First-principles data

[PBEsol (partly with r2SCAN force constants) + T-matrix] BN (F-43m), Si on N's site, charge +2, 3 unpaired electrons (remark: not checked against measurements; the defect's scattering is probably a little low; a charged defect's resonance can depend on the cell's size; leaves out scattering by the defect's spin or reorientation; from a small supercell, whose images affect the defect strongly): lowest resonant phonon-scattering frequency (sharp or broad, from the scattering phase shifts) = 9.6 THz
[r2SCAN + T-matrix] indium gallium zinc oxide (#160), P-on-O substitution (P_{O}), ordered arrangement assumed, charge q = -1, O-site local environment: 3 × Ga, 1 × Zn (remark: not checked against measurements; the defect's scattering is probably a little low; a charged defect's resonance can depend on the cell's size; the real, disordered material conducts heat much less well): lowest resonant phonon-scattering frequency (sharp or broad, from the scattering phase shifts) = 2.0 THz
[r2SCAN + T-matrix] 4H-silicon carbide (#186), Mg-on-Si substitution (Mg_{Si}), 4H, Si(k) site, q = -2 (remark: not checked against measurements; the defect's scattering is probably a little low; a charged defect's resonance can depend on the cell's size): lowest resonant phonon-scattering frequency (sharp or broad, from the scattering phase shifts) = 8.0 THz
[PBEsol (partly with r2SCAN force constants) + T-matrix] alpha-Al2O3 (R-3c), Sb on Al's site, charge -2, Sb relaxed off the site (remark: not checked against measurements; the defect's scattering is probably a little low; a charged defect's resonance can depend on the cell's size; the change in the bonds probably reaches beyond the atoms calculated): lowest resonant phonon-scattering frequency (sharp or broad, from the scattering phase shifts) = 3.8 THz
[HSE06 (partly with r2SCAN force constants) + T-matrix] diamond cubic Si (Fd-3m), interstitial N, charge +1 (remark: not checked against measurements; from a small supercell, whose images affect the defect strongly): lowest resonant phonon-scattering frequency (sharp or broad, from the scattering phase shifts) = 2.4 THz
[r2SCAN + T-matrix] MgO (Fm-3m), Ce on Mg's site, charge +2 (remark: not checked against measurements; the defect's scattering is probably a little low; a charged defect's resonance can depend on the cell's size): lowest resonant phonon-scattering frequency (sharp or broad, from the scattering phase shifts) = 4.2 THz
[HSE06 (partly with r2SCAN force constants) + T-matrix] bixbyite indium(III) oxide (#206), Fe in an interstitial position (Fe_{i}), net charge: +3, number of unpaired electrons: 5 (remark: not checked against measurements; the defect's scattering is probably a little low; a charged defect's resonance can depend on the cell's size; leaves out scattering by the defect's spin or reorientation): lowest resonant phonon-scattering frequency (sharp or broad, from the scattering phase shifts) = 1.4 THz
[PBEsol (partly with r2SCAN force constants) + T-matrix] wurtzite BeO (P63mc), Zn on Be's site, neutral (remark: not checked against measurements): lowest resonant phonon-scattering frequency (sharp or broad, from the scattering phase shifts) = 4.7 THz
[r2SCAN + T-matrix] zincite (zinc(II) oxide), Au-on-Zn substitution (Au_{Zn}), net charge +1, off-centre Au in the optimised geometry (remark: not checked against measurements; the defect's scattering is probably a little low; a charged defect's resonance can depend on the cell's size; sensitive to a small gap between the defect's levels): lowest resonant phonon-scattering frequency (sharp or broad, from the scattering phase shifts) = 1.9 THz
[PBEsol (partly with r2SCAN force constants) + T-matrix] aluminum antimonide (#216), O in an interstitial position (O_{i}), neutral charge state (remark: not checked against measurements; from a small supercell, whose images affect the defect strongly; rough, as an atom is too loosely held to be harmonic): lowest resonant phonon-scattering frequency (sharp or broad, from the scattering phase shifts) = 0.71 THz
[PBEsol (partly with r2SCAN force constants) + T-matrix] diamond-cubic germanium (#227), substitutional I impurity (I_{Ge}), defect charge of +1 (remark: not checked against measurements; rough, as its electronic state depends on the k-points; the host's gap nearly or wholly closes in this functional; the force constants are rough): lowest resonant phonon-scattering frequency (sharp or broad, from the scattering phase shifts) = 1.3 THz